Calculated properties

Formula & Case & Theory & Remark & Result \\
\hline
Q³ α-cristobalite SiO₂(101) surface (4.9 SiOH nm⁻²) & band of the C-C stretch of CH bonded to two C and Hf (mixed with the bend of CH bonded to two C and Hf; the 2nd highest in wavenumber of 3 such; 6 modes per cell) at the reacting site after the step O-H* + Hf(MeCp)2Me(OMe) → O-Hf(MeCp)2(OMe)* + CH4, A_cell = 1.6 nm² & r²SCAN+rVV10 & the product may have lower forms & contribution of the assigned motion to the band 61 % \\
Al(MeC(NMe)2)(C₂H₅)₂ adsorbed on Al-terminated NiAl(100) & Me-amd: N,N'-dimethylacetamidinate & optB88-vdW//rev-vdW-DF2 & the same calculation in rev-vdW-DF2 missed its lab check; a bond is so stretched that an adsorbate may be little more than its pieces & adsorbate binding energy (negative = attractive) -3.31 eV; E_f (vs. Al(s), CH₄(g), NH₃(g), H₂(g)) 2.50 eV \\